Compound  Space group  Case  Functional  Remark  Result
wurtzite gallium(III) nitride  -  defect pair of a Ga vacancy defect and B at the Ga position (v<sub>Ga</sub>–B<sub>Ga</sub>), net spin 1 μB at charge +2 and 0 μB at charge +1, in a metastable form at charge +1  r2SCAN + one-dimensional multiphonon theory with HSE06 coupling  the same atoms are lower as another defect; the spin is unsure; may be a broken-symmetry spin state; one charge would lose its carrier to a band; such values missed their lab check badly, and real capture can be far faster  hole capture cross section by direct multiphonon emission at 300 K for the defect in charge state +1 2.1e-20 cm²
quartz (silicon dioxide)  P3<sub>2</sub>21  defect pair of an interstitial H atom and Hf at the Si position (H<sub>i</sub>–Hf<sub>Si</sub>), net spin 1 μB at charge 0 and 0 μB at charge -1, in a metastable form at charge -1  HSE06 + one-dimensional multiphonon theory  one charge is never the lowest (negative U); one vibration describes it poorly; such values missed their lab check badly, and real capture can be far faster  electron capture cross-section σ<sub>n</sub> at 300 K via direct multiphonon emission, defect charge q = 0 before capture 2.2e-17 cm²; electron capture cross-section σ<sub>n</sub> at 150 K via direct multiphonon emission, defect charge q = 0 before capture 1.1e-17 cm²; electron capture cross-section σ<sub>n</sub> at 450 K via direct multiphonon emission, defect charge q = 0 before capture 4.8e-17 cm²; direct multiphonon rate coefficient for electron capture at T = 300 K into the defect with initial charge q = 0 3.7e-10 cm³/s; local Arrhenius activation energy of the electron-capture cross-section σ<sub>n</sub> at about 300 K, trap charge 0 before capture 0.04 eV